Simulation summary

formula & space group & method & remark & top zone-centre optical mode [1/cm] \\
\hline
Ca2SrTi3O9 & Amm2 & rigid-ion Morse (force field) & doubtful; without LO-TO splitting & 805 \\
GdNi$_2$Si$_3$ & P6/mmm, hexagonal & PET-OMat-S (machine-learned potential) & without LO-TO splitting & 441 \\
Hg4ScY3 & No. 229 & PET-OMat-S (machine-learned potential) & without LO-TO splitting & 154 \\
Hf$_3$Nb$_3$C$_4$ & P3m1, trigonal & PET-OMAD-S (machine-learned potential) & without LO-TO splitting & 633 \\